DFT results

compound  case  theory  remark  result
gas-phase insertion MoH2Cp2 + SiF2 → MoH(SiHF2)Cp2  -  PBE0-D3(BJ)//ωB97X-D3(BJ)  the same calculation in ωB97M-V missed its lab check on activation energies; part of the path wasn't followed, so the barrier may be higher  transition-state enthalpy at 298 K (relative to the separated reactants, singlet path) 4.6 kJ/mol
abstraction HfI₄(g) + H(g) → HfI₃(g) + HI(g)  -  r2SCAN-D4//ωB97X-D3(BJ)  the same calculation in ωB97M-V missed its lab check on activation energies; the saddle lies below the separated products; a lower saddle may exist; part of the path wasn't followed, so the barrier may be higher; strong spin-orbit coupling is left out  transition-state enthalpy at 298 K (relative to the separated reactants, doublet path) 35.4 kJ/mol
the gas-phase ligand exchange MoOCl4 + Al(CH3)3 → MoO(CH3)Cl3 + Al(CH3)2Cl  -  PBE0-D3(BJ)//ωB97X-D3(BJ)  not checked against measurements  transition-state enthalpy at 298 K (relative to the separated reactants, singlet path, step 1 of 2) -43.4 kJ/mol
gas-phase oxidative addition RhCp + CH4 → RhH(CH3)Cp  -  PW6B95-D3(BJ)//ωB97X-D3(BJ)  the same calculation in ωB97M-V missed its lab check on activation energies  transition-state enthalpy at 298 K (relative to the separated reactants, singlet path, step 2 of 2) 14.2 kJ/mol
exchange reaction Rh(CH₂CHCH₂)(CO)₂(g) + SiH₂Cl₂(g) → RhCl(CO)₂(g) + SiH₂ClCH₂CHCH₂(g)  -  PBE0-D3(BJ)//ωB97X-D3(BJ)  not checked against measurements  transition-state enthalpy at 298 K (relative to the separated reactants, singlet path, step 1 of 2) 81.3 kJ/mol
exchange reaction NbF₅(g) + Al(CH₃)₃(g) → Nb(CH₃)F₄(g) + Al(CH₃)₂F(g)  -  PW6B95-D3(BJ)//ωB97X-D3(BJ)  not checked against measurements  transition-state enthalpy at 298 K (relative to the separated reactants, singlet path, step 2 of 2) -84.6 kJ/mol
the gas-phase oxidative addition Mo(CH2CHCH2)Cp(CO) + Si2H6 → Mo(CH2CHCH2)(SiH3)2Cp(CO)  -  r2SCAN-D4//ωB97X-D3(BJ)  the same calculation in ωB97M-V missed its lab check on activation energies; part of the path wasn't followed, so the barrier may be higher  transition-state enthalpy at 298 K (relative to the separated reactants, singlet path, step 2 of 2) -116.7 kJ/mol
gas-phase reaction NbI₅ + N₂H₄ → Nb(NH₂NH)I₄ + HI  -  PW6B95-D3(BJ)//ωB97X-D3(BJ)  the same calculation in ωB97M-V missed its lab check on activation energies  transition-state enthalpy at 298 K (relative to the separated reactants, singlet path, step 1 of 2) -52.1 kJ/mol
abstraction reaction MoOF₄ + SiCl₃ → MoOF₃ + SiCl₃F in the gas phase  -  r2SCAN-D4//ωB97X-D3(BJ)  the same calculation in ωB97M-V missed its lab check on activation energies; part of the path wasn't followed, so the barrier may be higher  transition-state enthalpy at 298 K (relative to the separated reactants, doublet path) -22.7 kJ/mol
gas-phase addition reaction of WOF₄ with BH₃ giving WH(BH₂O)F₄  -  r2SCAN-D4//ωB97X-D3(BJ)  not checked against measurements  transition-state enthalpy at 298 K (relative to the separated reactants, singlet path, step 1 of 2) -10.6 kJ/mol
gas-phase reaction Si(OCH3)3(CH2CH2CH3) + Si(NH2)4 → Si(NH2)(OCH3)2(CH2CH2CH3) + Si(NH2)3(OCH3)  second reactant: a molecular model of an amino group; surface modeled: silicon nitride  PW6B95-D3(BJ)//ωB97X-D3(BJ)  not checked against measurements; a lower saddle may exist  transition-state enthalpy at 298 K (relative to the separated reactants, singlet path, step 1 of 2) 64.5 kJ/mol
the gas-phase ligand exchange HfF4 + Al(C2H5)3 → Hf(C2H5)F3 + Al(C2H5)2F  -  ωB97M-V//ωB97X-D3(BJ)  not checked against measurements; one step's saddle wasn't found in DFT  transition-state enthalpy at 298 K (relative to the separated reactants, singlet path, step 2 of 2) -53.4 kJ/mol
the gas-phase ligand exchange MoO2Cl2 + AlH3 → MoH(O)2Cl + AlH2Cl  -  PW6B95-D3(BJ)//ωB97X-D3(BJ)  not checked against measurements  transition-state enthalpy at 298 K (relative to the separated reactants, singlet path, step 2 of 2) -62.3 kJ/mol
the gas-phase oxidative addition Rh(MeCp) + SiH2Cl2 → Rh(SiH2Cl)(MeCp)Cl  -  PW6B95-D3(BJ)//ωB97X-D3(BJ)  the same calculation in ωB97M-V missed its lab check on activation energies  transition-state enthalpy at 298 K (relative to the separated reactants, singlet path, step 2 of 2) -133.7 kJ/mol
vapor-phase reaction of Cu(acac)2 with AlH₃ to form CuH(acac) and AlH₂(acac)  acac: acetylacetonate  ωB97M-V//ωB97X-D3(BJ)  not checked against measurements; a far lower saddle may exist  transition-state enthalpy at 298 K (relative to the separated reactants, doublet path, step 2 of 2) -114.1 kJ/mol